the gas-phase DEA reaction HfCl₃(NSi₂H₆) + e⁻ → HfCl₂(NSi₂H₆)⁻ + Cl was studied in r2SCAN-D4//ωB97X-D3(BJ) (remark: not checked against measurements), where its thermochemical threshold energy at 0 K equals 4.03 eV.
electron ionization of gaseous Ru(CO)₂(PF₃) with neutral loss of Ru(CO)₂ to leave PF₃⁺ and 2 free electrons was studied in B2GP-PLYP-D3(BJ)//ωB97X-D3(BJ) (remark: not checked against measurements), where its thermochemical threshold energy at 0 K equals 12.95 eV.